Computed values

the surface reaction CH3C(CH2)CH3_ads → CH3C(CH2)CH2_ads + H_ads on single-crystal Mo(110) was studied in rev-vdW-DF2, where its C-H distance in the transition state (breaking bond) equals 1.56 Å, its magnitude of the transition state's imaginary frequency (rigid slab) equals 695 cm-1, its net Bader charge on the adsorbate in the transition state equals -0.83 e and its zero-point correction to the forward barrier equals -0.13 eV.
Within rev-vdW-DF2, the reaction Ru(EtCp)2* → Ru(cyclo[C(CHCH3)CHCHCHCH])(EtCp)* + H* on Ru(0001) precovered with 0.6 (EtCp) per nm² (1.59 nm² cell) is found to have a C-H distance in the transition state (breaking bond) of 1.44 Å, a magnitude of the transition state's imaginary frequency (rigid slab) of 833 cm-1, a net Bader charge on the adsorbate in the transition state of -0.13 e and a zero-point correction to the forward barrier of -0.15 eV.
the CHC* + O* → C2* + OH* step on the (111) surface of Rh was studied in rev-vdW-DF2, where its C-H distance in the transition state (breaking bond) equals 1.45 Å, its H-O distance in the transition state (forming bond) equals 1.21 Å, its magnitude of the transition state's imaginary frequency (rigid slab) equals 1436 cm-1, its net Bader charge on the adsorbate in the transition state equals -1.13 e and its zero-point correction to the forward barrier equals -0.14 eV.
the surface reaction CH3CHCHCH2_ads → CH2CHCHCH2_ads + H_ads on single-crystal Ir(111) was studied in rev-vdW-DF2, where its C-H distance in the transition state (breaking bond) equals 1.49 Å, its magnitude of the transition state's imaginary frequency (rigid slab) equals 737 cm-1, its net Bader charge on the adsorbate in the transition state equals -0.11 e and its zero-point correction to the forward barrier equals -0.15 eV.